Computed values

Calculations on VW in Pm-3m with r²SCAN yield a magnetization M of 0.00 μB per atom. With r2SCAN+rVV10, we obtain for La2InSi2 in Pbam a D_calc of 5.89 g cm⁻³, an energy above the convex hull of competing phases of -18 meV atom⁻¹, a cohesive energy (E_coh) of 4.93 eV/atom and a Fermi-level density of states of 0.35 per eV per atom. Calculations on Ag2Zn2Mo3O12 in P1 with HSE06 yield a calculated smallest direct band-gap energy E_g,dir of 3.90 eV, a calculated band gap with SOC of 3.83 eV, a D_calc of 4.92 g cm⁻³ and an energy above the convex hull of competing phases of 0 meV atom⁻¹. Calculations on Pt5HgP in P4/mmm with r²SCAN yield a ⟨ε_2^inter⟩ (λ = 800–2500 nm) of 46.4, a mean absorption cross section per unit volume of a small sphere in water at wavelengths from 700 to 1350 nm of 4.3 μm² per μm³ and a mean absorption cross section per unit volume of a small sphere in water at wavelengths from 400 to 700 nm of 14.8 μm² per μm³. Calculations on ScGe2 in Cmcm with phonons alone in r2SCAN, at 300 K yield a r2SCAN electron mean free path at 300 K, including any spin-orbit correction of 6.9 nm and a phonon contribution to the electrical resistivity at 300 K at the r2SCAN level, with any spin-orbit coupling (SOC) correction included of 19.28 μΩ·cm. Calculations on the AlCl3 (11-1) surface in C2/m with r2SCAN+rVV10 yield an E_surf of 0.25 J m⁻². With r²SCAN, we obtain for the PdGa2 (111) surface in Fm-3m an E_surf of 0.96 J m⁻². With Boltzmann equation in PET-MAD, on a structure that the potential relaxed and DFT didn't, we obtain for AgGaTeSe in I212121 (temperature: 300) a MLIP-BTE ⟨κ_lat⟩ at 300 K of 0.80 W m⁻¹ K⁻¹, a largest principal value of the lattice thermal conductivity tensor at 300 K (machine learning interatomic potential, phonon BTE) of 0.90 W m⁻¹ K⁻¹, a MLIP-BTE phonon thermal conductivity at 300 K, minimised over all directions of 0.74 W m⁻¹ K⁻¹, a κ_L anisotropy (max/min) at 300 K from the phonon BTE with an ML potential of 1.23, a MLIP-BTE average κ_lat at 300 K with no isotope scattering of 0.80 W m⁻¹ K⁻¹ and a mean relative phonon linewidth at 300 K (BTE, machine-learning potential) of 4.41 %. With DD-RSH-CAM with spin-orbit coupling, we obtain for GaAl3P4 in P-43m a calculated electronic band gap of 2.44 eV. Calculations on Nb8Ru in I4/mmm with r²SCAN yield a magnetization M of 0.00 μB per atom. Calculations on Cu2In2Te3S in C2 with r2SCAN+rVV10 yield a formation energy of -0.39 eV/atom. With r²SCAN, we obtain for Mo2SbAs3O12 in Pm an incompressibility of 47 GPa.